Computed values

compound	space group	theory	result
C8H7NO2S	No. 14	DFT-HSE06	calculated smallest direct gap 4.42 eV; calculated E_gap with SO coupling 4.42 eV
VTiLa2O6	No. 14	r²SCAN+U	hydrostatic pressure coefficient of the energy gap -14.6 meV/GPa; calculated volume deformation potential of the band gap aV 2.40 eV; calculated volume deformation potential of the minimum direct band gap 2.13 eV; d ln μ/d ln V of the magnetic moment μ 0.38; modulus of hydrostatic compression 164 GPa